Computed values

As measured, LiF (Fm-3m) at ambient pressure has a Poisson's ratio of 0.225, a transverse speed of sound of 4.29 km/s (298 K) and a Debye temperature of 740 K (value at 0 K). As measured, LiF (rock salt, Fm-3m) at ambient pressure has a longitudinal speed of sound of 7.144 km/s (295 K, adiabatic, Hill average from single-crystal constants, ultrasonic pulse). At the DFT-PBEsol level, cubic lithium fluoride [Fm3̄m] (at 5 gigapascals) shows a Poisson's ratio (Hill average) of 0.224, a longitudinal speed of sound in a polycrystal of 7.983 km/s, a transverse speed of sound in a polycrystal of 4.761 km/s and an elastic Debye temperature of 799.6 K.